DFT results

1. adsorbate-free Si(001)-(2x1), band of the antisymmetric Ge-H stretch of GeH3 bonded to Ge (2 modes per cell) at the reacting site after the step GeH4(g) → GeH3* + H* (at neighbouring atoms of two dimers in one row (bare Ge and bare Ge)), cell area 2.4 nm²: DFT (PBEsol) (remark: not checked against measurements; the product may have lower forms) IR band intensity per simulation cell (electric field along the surface normal) 4.0 km/mol
2. amorphous SiO₂ surface carrying 4.1 × 10¹⁴ OH/cm², band of the torsion of OH bonded to Si (one mode per cell) at the reacting site before the step O-H* + SiMe3(NMe2) → O-SiMe2(NMe2)* + CH4, cell area 1.5 nm²: DFT (PBEsol) (remark: not checked against measurements; one small patch, and a learned potential made the glass; less sure, as it couples to atoms that were held; rough, from few k-points) in-plane IR intensity per cell (x + y) 6.9 km/mol